First-principles data

Calculations on the (001) surface of tetragonal ZrOS in P4/nmm with HSE06, as a correction to r²SCAN+rVV10 yield an ionisation energy by HSE06 of 7.02 eV and an electron affinity by HSE06 of 5.55 eV.
Calculations on GaZn₂AgSe₄ in I-42m with HSE06 with spin-orbit coupling where it matters, at 300 K yield a density-of-states mass of the holes in HSE06 of 0.79 mₑ.
With HSE06, we obtain for Sr₃BO₃P in P6₃/mmc a theoretical least direct gap of 3.18 eV and a theoretical band gap with spin-orbit coupling of 2.92 eV.
Calculations on PbZr₃C in Cmcm with r²SCAN+rVV10 yield a density of 8.47 g/cm³, an energy above competing phases of -37 meV/atom, a cohesive energy of 6.45 eV/atom and a states at Fermi level of 0.45 per eV per atom.
With r2SCAN, we obtain for the (201) surface of ErPtSi in Pnma a surface energy of 1.6 J/m².
With r²SCAN+rVV10, we obtain for HfAg₂Te₃ in C2/m a density of 7.82 g/cm³, an energy above competing phases of 23 meV/atom and a cohesive energy of 3.93 eV/atom.
With r²SCAN+rVV10, we obtain for the (130) surface of Zn₂HgS₃ in Imm2 a surface energy of 0.7 J/m².
With r2SCAN, we obtain for DyNi2Si2 in I4/mmm a shear modulus of 78 GPa and a Young's modulus of 200 GPa.